Q: What does HSE06 hybrid DFT give for K4H2ClBr (P2/m) (+1.5% biaxial strain in the (001) plane)?
A: The longest distance from K to its first shell of neighbours is 3.230 Å and the strain normal to the (001) plane is -1.063 %.